Calculated properties

We ran r²SCAN+rVV10 on Ge2TiF8 (C2/m) (remark: doubtful) and found that its minimum optical phonon frequency ω_min at the Γ point (imaginary modes negative) is -71.67 cm-1.

When NiAs-type SnCu (+2% biaxial strain in the (0001) plane) is calculated with HSE06 hybrid DFT, the minimum optical phonon frequency ω_min at the Γ point (imaginary modes negative) is 94.08 cm-1.

When Ta3AuZn2 (P4/mmm) (on the lattice of Ta3CuZn2) is calculated with PET-OMat-S (machine-learned potential), the minimum optical phonon frequency ω_min at the Γ point (imaginary modes negative) is 76.09 cm-1.

We ran HSE06 hybrid DFT on Ta5Pb (Cmmm) and found that its minimum optical phonon frequency ω_min at the Γ point (imaginary modes negative) is 65.39 cm-1.